{"formula": "CsCaSbCl6(11-20)", "sg": "P312", "case": "t_film = 10.5 Å", "xc": "HSE06", "surface energy [J/m²]": 0.16}
{"formula": "Sc6SiSe3S2", "sg": "C2/m", "case": "(010) surface, 11.2 Å film", "xc": "r2SCAN", "surface energy [J/m²]": 1.03}
{"formula": "TaVN(11-20)", "sg": "P3m1", "case": "t_film = 6.0 Å", "xc": "PBEsol", "surface energy [J/m²]": 3.15}
{"formula": "Pt3Pd7", "sg": "C2/m", "case": "(100) surface, 13.7 Å film", "xc": "HSEsol", "remark": "doubtful: it includes the strain energy of another functional's geometry", "surface energy [J/m²]": 2.05}
{"formula": "Ag5Cu4(010)", "sg": "Fmm2", "case": "t_film = 11.8 Å", "xc": "HSE06", "remark": "doubtful: it includes the strain energy of another functional's geometry", "surface energy [J/m²]": 0.92}
{"formula": "HfPdAs(10-10)", "sg": "P-62m", "case": "t_film = 11.5 Å", "xc": "rev-vdW-DF2", "remark": "doubtful: it includes the strain energy of another functional's geometry", "surface energy [J/m²]": 1.71}
{"formula": "TaPtAl(110)", "sg": "F-43m", "case": "t_film = 14.9 Å", "xc": "WC", "remark": "doubtful: it includes the strain energy of another functional's geometry", "surface energy [J/m²]": 2.72}
{"formula": "Y2Cu2GeSn(11-20)", "sg": "P3m1", "case": "t_film = 8.7 Å", "xc": "MACE-MPA-0 (machine-learned potential)", "surface energy [J/m²]": 1.23}
{"formula": "Pt2Au", "sg": "I4/mmm", "case": "(100) surface, 8.4 Å film", "xc": "PBEsol", "surface energy [J/m²]": 1.91}
{"formula": "Zr4AuAs(101)", "sg": "P4/mcc", "case": "t_film = 4.2 Å", "xc": "PBEsol", "surface energy [J/m²]": 1.67}
{"formula": "Zr2TaMoC4", "sg": "R3m", "case": "(11-20) surface, 4.8 Å film", "xc": "SevenNet-l3i5 (machine-learned potential)", "surface energy [J/m²]": 2.72}
{"formula": "Pt7Ag5(001)", "sg": "C2/m", "case": "t_film = 13.7 Å", "xc": "LDA", "remark": "doubtful: it includes the strain energy of another functional's geometry", "surface energy [J/m²]": 1.90}
{"formula": "Hf2NiCu3Ga2(11-20)", "sg": "P3m1", "case": "t_film = 8.2 Å", "xc": "HSE06", "remark": "doubtful: it includes the strain energy of another functional's geometry", "surface energy [J/m²]": 1.97}
{"formula": "BaPt(11-20)", "sg": "P63/mmc", "case": "t_film = 10.0 Å", "xc": "PBEsol", "surface energy [J/m²]": 0.70}
{"formula": "CaMgGe", "sg": "P4/nmm", "case": "(001) surface, 14.6 Å film", "xc": "BEEF-vdW", "remark": "doubtful: it includes the strain energy of another functional's geometry", "surface energy [J/m²]": 0.54}
{"formula": "YRhGe", "sg": "Pnma", "case": "(110) surface, 3.6 Å film", "xc": "PBEsol", "surface energy [J/m²]": 1.66}